Task: estimate the PBEsol result for tetragonal GeNiZr (No. 129).
Answer: volume 15.5 Å³/atom

Task: estimate the SCAN result for orthorhombic O₈Si₃Ti (No. 71) (remark: doubtful: it includes the strain energy of another functional's geometry).
Answer: energy of mixing from TiO2 and SiO2 in the P42/mnm structure 76.55 meV/atom